Simulation summary

At the r2SCAN+U level, NbNi3O6 in P-3m1 (remark: the magnetic order is undecided) shows a largest local moment of 0.37 μ_B, a magnetization of 0.00 T, a Fermi-level spin polarization magnitude of 0.00 % and an energy advantage of parallel spin alignment over the best alternative arrangement of -1 meV per magnetic atom.
At the DFT-r2SCAN level, Fe10Zn6S21 in P1 shows a largest local moment of 3.43 μ_B, a magnetization of 0.00 T and an energy advantage of parallel spin alignment over the best alternative arrangement of -565 meV per magnetic atom.
At the DFT-r2SCAN level, Ti5Ge in Cmmm shows a largest local moment of 0.74 μ_B, a magnetization of 0.00 T and a Fermi-level spin polarization magnitude of 0.00 %.
According to r2SCAN+rVV10, InCr2As3 in Pmm2 has a largest local moment of 3.31 μ_B, a magnetization of 0.00 T, a Fermi-level spin polarization magnitude of 0.00 % and an energy advantage of parallel spin alignment over the best alternative arrangement of -76 meV per magnetic atom.